Computed values

1. gas-phase dissociative ionization e⁻ + Et2S → CH3CH2SCH2 + CH3⁺ + 2 e⁻, parent molecule: diethyl sulfide: CCSD(T)//ωB97X-D3(BJ) (remark: not checked against measurements) thermochemical threshold energy at 0 K 13.25 eV
2. interstitial O2 in amorphous In-Zn-O (In:Zn = 5:1), charge 0, as a triplet O2 molecule, with O bonded to In at 2.65 Å, and O bonded to In at 2.54 Å: r2SCAN meta-GGA (remark: a learned potential made the glass) O-O bond length 1.224 Å, highest harmonic wavenumber of the defect's atoms, with the host held 1419 cm-1, mean Bader charge of that O -0.12 e
3. hydroxylated monoclinic HfO2(-111), with 2.3 terminal OH and 2.3 bridging OH per nm², reaction O-H* + MoO2Cl2 → O-MoO2Cl* + HCl, 1.31 nm² cell: r2SCAN+rVV10 (remark: not checked against measurements) reaction energy (from the separated reactants to the adsorbed products) -2.33 eV, reaction energy (from the separated reactants to the separated products) -1.82 eV, desorption energy of the gaseous product 0.51 eV
4. elemental silver (Ag) (Fm-3m), Au_Ag at the (111) intrinsic stacking fault: r2SCAN (VASP) relaxation volume (far from the fault) 0.8 Å³
5. the gas-phase dissociative electron attachment e⁻ + Ba(OH)2 → Ba(OH) + OH⁻: B2GP-PLYP-D3(BJ)//ωB97X-D3(BJ) (remark: not checked against measurements) thermochemical threshold energy at 0 K 2.70 eV
6. methylated a-SiO2 slab modeling SiOCH, bearing 2.8 Si-CH3 groups and 1.4 OH groups per nm², reaction C-H* + RuO4 → C-(RuO4·H)* at a full inhibitor layer of (dimethylamino)dimethyl(octyl)silane (bound by SiMe2(nOct)(NMe2) + H* → SiC10H23* + C2H7N; 0.7 per nm²), 1.45 nm² supercell, gas pressure 10 Pa: transition-state theory on r2SCAN+rVV10 (remark: not checked against measurements; an unconfirmed saddle; one patch of a glass that a learned potential made; the slab may have a lower form; with estimated vibrations) log10 of the prefactor of the reaction from the adsorbed state in s⁻¹ (250 °C) 11.8, log10 of the rate constant of the reaction from the adsorbed state in s⁻¹ (250 °C) 1.2
7. amorphous InGaZnO4 quenched at 270 K/ps, In atom (bonded to 5 O; 3.85 Å from the defect) at interstitial H (charge -1; as H on metal; nearest metals Ga at 1.6 Å, Zn at 2.3 Å, Zn at 2.5 Å, In at 3.1 Å and Ga at 3.1 Å): HSE06 on r2SCAN geometries (remark: such values missed their lab check, which had only other elements; a learned potential made the glass; usually not the lowest form at this charge) quadrupole coupling C_Q of ¹¹⁵In -296 MHz
8. polar orthorhombic (Pca21) ZrO2 with Sm on 6.25% of the cation sites and compensating vacancies on 1.56% of the O sites, stress-free, one quasi-random Zr30Sm2O63 cell: r2SCAN meta-GGA (remark: not checked against measurements) mean optical permittivity 4.97
9. a single Cu adatom at an A step (with a square microfacet) of Ir(111): transition-state theory on PBEsol with r2SCAN+rVV10's prefactor (remark: the same calculation in r2SCAN+rVV10 missed its lab check on barriers) rate per path of hopping on the terrace (25 °C) 3.4e+09 s⁻¹, rate per path of hopping on the terrace (100 °C) 1.3e+10 s⁻¹, rate per path of hopping on the terrace (250 °C) 5.5e+10 s⁻¹
10. bimolecular gas-phase exchange IrCl3 + AlH3 → IrHCl2 + AlH2Cl: ωB97X-D3(BJ) Ir-H distance (new bond in the first product) 1.54 Å, Ir-H Mayer bond order (new bond in the first product) 0.98, Hirshfeld charge on the Ir in the first product 0.21 e, Al-Cl distance (new bond in the second product) 2.10 Å, Al-Cl Mayer bond order (new bond in the second product) 1.18, Hirshfeld charge on the Al in the second product 0.52 e
11. amorphous Si2N2O with 1.7 NH2, 3.4 OH and 3.4 NH per nm², reaction N-H* + SiHCl3 → N-SiHCl2* + HCl, 1.18 nm² cell, gas at 10 Pa: transition-state theory on HSE06-D3(BJ)//r2SCAN+rVV10 (remark: r2SCAN+rVV10 missed its lab check on sticking probabilities; includes a surface proton's move; its edge-sharing tetrahedra may be unusually reactive; one patch of a glass that a learned potential made; the product isn't quite the equation's; the slab has a lower form; with estimated vibrations) log10 of the net rate per site in s⁻¹, ignoring competing reactions (150 °C) -0.5, log10 of the net rate per site in s⁻¹, ignoring competing reactions (250 °C) -0.5, log10 of the net rate per site in s⁻¹, ignoring competing reactions (350 °C) -0.5, log10 of the net rate per site in s⁻¹, ignoring competing reactions (450 °C) -0.5
12. substitutional Zr on the Mo site in freestanding 2H-MoSe2 monolayer: r2SCAN+rVV10 most stable charge with Fermi level in mid gap -1 e
13. 180° domain wall on (10-10) in R3c LiTaO3, X-type domain wall, biaxial strain -3% (⊥ c): r2SCAN+rVV10 mean bond length of Li (inside a domain) 2.080 Å, mean bond length of Ta (inside a domain) 1.982 Å, mean bond length of Li (at the wall) 2.094 Å, mean bond length of Ta (at the wall) 1.975 Å, mean bond length of Li (at the moving wall's transition state) 2.078 Å, mean bond length of Ta (at the moving wall's transition state) 1.974 Å
14. Rh2Si(011) (Pnma), outer planes as cut: Rh2/Rh2/Si2/Si2 at depths of 0.0/0.9/1.1/2.1 Å, axes: 5.5 × 3.9 × 7.4 Å: r2SCAN+rVV10//rev-vdW-DF2 (remark: not checked against measurements) work function 4.48 eV
15. cobalt disilicide (CoSi2) (Fm-3m), isolated 0.75 nm thick (110) slab, slab of 4 atomic layers, ordered O adlayer (5 atoms/nm²) on the top surface: PBEsol on rescaled r2SCAN geometries (remark: not checked against measurements) adsorption energy per O atom (against ½ O2, negative if bound, without zero-point energy) -3.70 eV
16. reaction OF2(g) + e⁻ → OF⁺(g) + F(g) + 2e⁻: PBE0-D3(BJ)//ωB97X-D3(BJ) (remark: not checked against measurements) thermochemical threshold energy at 0 K 14.16 eV
17. gas-phase protolysis InCp + HCOOH → In(HCOO) + CpH: CCSD(T)//ωB97X-D3(BJ) (remark: the same calculation in ωB97M-V missed its lab check on activation energies; its basis overbinds saddles with such heavy atoms, so the barrier is probably too low) activation enthalpy at 298 K (from separated reactants, singlet path) 55.7 kJ/mol
18. amorphous In2O3 (a-In2O3), In atom (bonded to 4 O; to 5 O without the defect; 2.64 Å from the defect) at an O vacancy (charge +2; the missing O was bonded to 3 In; nearest metals In at 2.2 Å, In at 2.6 Å, In at 2.7 Å, In at 3.4 Å and In at 3.7 Å): HSE06 on r2SCAN geometries (remark: such values missed their lab check, which had only other elements; a learned potential made the glass; includes a lasting rearrangement of the glass) quadrupole coupling C_Q of ¹¹⁵In 348 MHz
19. lone Cu adatom on the Pb-alloyed W(110) surface, with Pb in 25% of top-layer sites: transition-state theory on PBEsol with r2SCAN+rVV10's prefactor (remark: not checked against measurements; the added element's arrangement is assumed) rate per path of hopping in the easiest direction (25 °C) 0.015 s⁻¹, rate per path of hopping in the easiest direction (100 °C) 14 s⁻¹, rate per path of hopping in the easiest direction (250 °C) 32000 s⁻¹, rate per path of hopping in the easiest direction (400 °C) 2.4e+06 s⁻¹
20. MoI4 on Mo(321): rev-vdW-DF2 (remark: this method missed its lab check on binding energies; some starts fell apart, so it may be short-lived) harmonic free energy of adsorption at 10 Pa (200 °C) -5.42 eV, harmonic free energy of adsorption at 10 Pa (300 °C) -5.12 eV, harmonic free energy of adsorption at 10 Pa (400 °C) -4.83 eV
21. interstitial H near the interface of amorphous SiO2 on amorphous InGaZnO4, 0.3 Å into the amorphous SiO2 from interface 2, bonded to 1 O at charge +1, bonded to 1 In + 1 Zn at charge -1: HSE06 hybrid DFT (remark: one site in one model; its depth differs with its charge) net spin moment (charge state +1) 0.00 μB, length of the H atom's shortest bond, to O (charge state +1) 0.986 Å, intrinsic atomic orbital (IAO) charge of the H atom (charge state +1) 0.39 e
22. Si(001)-(2×1):H at an in-plane strain of −1.5%, reaction PH3(g) + H* → PH2* + H2(g) (exchange with a surface group; the two bonds swap partners) at a surface Si atom, A = 2.29 nm² per surface cell: transition-state theory on HSE06-D3(BJ)//r2SCAN+rVV10 (remark: not checked against measurements) log10 of the rate of crossing the barrier in s⁻¹ (from the gas at 1 Torr, per free site, 400 °C) -11.0, log10 of the rate of crossing the barrier in s⁻¹ (from the gas at 1 Torr, per free site, 600 °C) -7.8, log10 of the rate of crossing the barrier in s⁻¹ (from the gas at 1 Torr, per free site, 800 °C) -5.7, log10 of the rate of crossing the barrier in s⁻¹ (from the gas at 1 Torr, per free site, 1000 °C) -4.2, log10 of the rate constant of crossing the barrier in s⁻¹ (from the adsorbed state, 400 °C) -3.5, log10 of the rate constant of crossing the barrier in s⁻¹ (from the adsorbed state, 600 °C) 0.1
23. Ru(0001) slab with an ordered (2×2) overlayer of O adatoms in threefold hcp positions (¼ monolayer), Cl atom (bonded to 3 Ru of the surface; one of 2 alike) of reacted SiCl4 (split into Cl2Si (on O and Ru) and 2 × Cl (on Ru)), θ = 0.99 nm⁻²: RPBE ΔSCF on r2SCAN+rVV10 geometries (remark: its lab check passed, but had no case like this; other products may be lower) core-level Cl 2p3/2 binding energy (from the Fermi level, calibrated to one measured line) 198.52 eV
24. amorphous Si3N4 functionalized with NH2 (4.3/nm²) and NH (4.3/nm²), etch step (*N)2SiF2 + HF(g) + H2O(g) → (*N)SiF3 + *NH + H2O(g) (HF breaking the Si-N back bond, with H2O as the proton's relay; once the site has reacted with 1 HF), 1.16 nm² slab cell, reaction at the Si with starting bonds of 1.59 and 1.61 Å to F and 1.73 and 1.75 Å to N, of which the 1.73 Å one is cleaved: HSE06-D3(BJ)//r2SCAN+rVV10 with a CCSD(T) cluster correction (remark: not checked against measurements; a better way to the gas may need less; its edge-sharing tetrahedra may be unusually reactive; one patch of a glass that a learned potential made; one site of one small amorphous model; the surface is metastable, as it has a lower form) desorption energy of the gaseous product 0.50 eV
25. gas-phase dissociation CH2=CHCN⁻ → CH2CCN + H⁻, parent molecule: acrylonitrile: ωB97M-V//ωB97X-D3(BJ) (remark: not checked against measurements; more diffuse functions might bind the anion more; the ion is at best metastable; a dipole-bound anion wouldn't show in this basis) dissociation energy at 0 K 3.70 eV
26. atomic hydrogen on an unsupported WSe2 monolayer, θ = 0.66 nm⁻²: r2SCAN+rVV10 shortest bond from adsorbate H to surface W 1.85 Å
27. Al-for-Hf substitution in the TaN(001)/a-HfO2/TaN(001) stack (excess O: 4.8 nm⁻²), site coordinated to 1 N and 6 O, 2.7 Å from the electrode's surface plane at interface 1, 8.0×10¹³ cm⁻²: r2SCAN meta-GGA (remark: one site in one model; includes a wider rearrangement of the stack; not checked against measurements) formation energy at the electrode's Fermi level (against fcc Al and hcp Hf) 1.93 eV
28. H-saturated Si0.5Ge0.5(100)-(2×1) with one H per dimerized surface atom, loss peak (mostly the Si-H stretch of SiH bonded to three Ge) in the infrared difference spectrum (after less before, reacting groups only, field normal to the surface, 20 cm-1 line width) of the step Si-H* + HfCl4 → Si-HfCl3* + HCl, in-plane cell area of 1.2 nm²: r2SCAN+rVV10 (remark: not checked against measurements; this method's intensities are noisy on Si and Ge, and weak ones by twofold or more; one random arrangement of the alloy; the product may have lower forms) infrared intensity lost (per cell, as that of one line of the same height) 18 km/mol
29. bare C54-TiSi2(001) versus amorphous SiO2 with 4.1 OH per nm², initial uptake of Hf(NO3)4 with no inhibitor, precursor at 10 Pa: transition-state theory on r2SCAN+rVV10 (no better than guessing on published processes) (remark: this method missed its lab check on sticking probabilities; first steps on ideal surfaces, not a film's selectivity; one patch of a glass that a learned potential made; the limits are for a further step that takes 1 s or no time; the slab has a lower form; this approach missed its lab check on selectivity; uptake on TiSi2(001) may be too high) lower limit of log10 of the uptake rate on TiSi2(001) over that on SiO2 (150 °C) 0.0, upper limit of log10 of the uptake rate on TiSi2(001) over that on SiO2 (150 °C) 1.8
30. Cl on O's site in amorphous In-Zn oxide (In:Zn = 1:2), Fermi level at the conduction band minimum, against ½Cl2 and ½O2: r2SCAN meta-GGA (remark: a learned potential made the glass; not checked against measurements) standard deviation over sites of the formation energy (charge +1) 0.39 eV
31. w-AlN with 8.33% P on the anion sublattice, no external stress, supercell composition Al48P4N44: r2SCAN+rVV10 static permittivity perpendicular to c (at fixed strain) 8.41, static permittivity along c (at fixed strain) 10.60
32. gas-phase dissociative electron attachment e⁻ + Sb(vinyl)2 → Sb(vinyl) + C2H3⁻: CCSD(T)//ωB97X-D3(BJ) (remark: not checked against measurements) thermochemical threshold energy at 0 K 1.99 eV